Computed values

According to hybrid DFT (HSE06), Mg2BeHg3Se3Te3 (Cm) has a mean distance d_avg of the 4 nearest atoms from the Be site of 2.381 angstrom.